{"compound": "a free-standing (-111) film of 6 cation layers cut from monoclinic (P21/c) Hf0.5Zr0.5O2", "system": "Hf and Zr in alternate planes, 2×1 cell, bare, doped with 1 Si for Hf per 88 Å² cell, dopants in the outermost cation layer", "method": "r2SCAN on r2SCAN+rVV10 geometries", "remark": "not checked against measurements", "solution energy with α-cristobalite consumed and monoclinic HfO₂ released [eV per Si]": 0.979, "ΔE_vac(doped) − ΔE_vac(undoped) with ΔE_vac taken as dopant-side face minus far face [eV]": 0.44}
{"compound": "free-standing HfO₂ slab (parent phase: tetragonal P42/nmc, orientation: (101), cation layers: 6)", "system": "indexed on a 3.6 × 3.6 × 5.2 Å cell, with 2 H2O taken up on each face, doped with 1 Si for Hf per 45 Å² cell, dopants in the second cation layer at the face with the lower vacuum level before doping", "method": "PBEsol on r2SCAN+rVV10 geometries", "remark": "not checked against measurements", "solution energy with α-cristobalite consumed and monoclinic HfO₂ released [eV per Si]": 0.434}
{"compound": "unsupported (111) nanosheet comprising 6 cationic layers of m-ZrO₂ (P21/c)", "system": "bare, doped with 1 Si for Zr per 49 Å² cell, dopants in the outermost cation layer", "method": "r2SCAN on r2SCAN+rVV10 geometries", "remark": "not checked against measurements", "solution energy with α-cristobalite consumed and monoclinic ZrO₂ released [eV per Si]": 0.513, "ΔE_vac(doped) − ΔE_vac(undoped) with ΔE_vac taken as dopant-side face minus far face [eV]": 0.33}